Simulation summary

At the HSE06 level, the Cu8Ge (100) surface (I4/mmm, No. 139) (15.3-Å-thick slab) (remark: doubtful: it includes the strain energy of another functional's geometry) shows a surface energy of 1.38 J/m2.

According to r2SCAN, Mn6Si3Ge (R3m) has a density of states within about 0.4 eV of the Fermi level of 0.573 states/eV per atom, a spin polarisation near the Fermi level of -44.23 %, a largest spin moment on one atom of 2.729 μB and an energy of mixing from Mn3Ge2 and Mn3Si2 in the R-3m structure of 2.939 meV/atom.

At the PBEsol+DMFT level, an Ag-on-Ru substitution (site 2 of 3) in Ru3Mn3V2 (R3m, No. 160) (site fraction 1/12) shows a largest lasting moment of a d shell in the paramagnet of 3.585 μB and a largest instantaneous moment of a d shell of 3.753 μB.

At the optPBE-vdW level, the NiMoTiHf (110) surface (P4mm, No. 99) (9.0-Å-thick slab) shows a density of states within about 0.2 eV of the Fermi level of 1.136 states/eV per atom.

At the OFR2 level, a (10-10) film of TiTaAl (about 8 Å thick, with Ga for the outermost Al) shows a density of states within about 0.2 eV of the Fermi level of 0.876 states/eV per atom.

According to BEEF-vdW, the (100) surface of LaPdNiSb2 (P4/nmm) (9.1 Å film) (remark: doubtful: it includes the strain energy of another functional's geometry) has a surface energy of 0.82 J/m2.

At the PBEsol level, the V3B3C (001) surface (Cmcm, No. 63) (5.9-Å-thick slab) shows a density of states within about 0.2 eV of the Fermi level of 0.566 states/eV per atom.

According to MGGAC, PtAgBi2O6 (R3) has a density of states within about 0.4 eV of the Fermi level of 0.282 states/eV per atom.

According to r2SCAN, a neutral Ga antisite on the Fe site in Ga2CoIr2FeHf2 (P-4m2, No. 115) (calculated in a cell of 32 atoms) (remark: doubtful) has a density of states within about 0.4 eV of the Fermi level of 0.367 states/eV per atom, a spin polarisation near the Fermi level of 26.82 %, a net spin moment of the cell of 2.122 μB and a largest spin moment on one atom of 2.126 μB.

According to r2SCAN, TaRuCuPt3 (R3m) has a density of states within about 0.4 eV of the Fermi level of 0.854 states/eV per atom and a highest zone-centre vibration of the computed cell of 373.5 cm⁻¹.

At the r2SCAN+SOC level, a P-on-Te substitution in ScTeSe (Cmcm, No. 63) (25% P doping) shows a density of states within about 0.4 eV of the Fermi level of 0.187 states/eV per atom.

At the PBEsol level, the Ga2Pd2Ba3 (010) surface (Immm, No. 71) (9.8-Å-thick slab) shows a surface energy of 0.64 J/m2.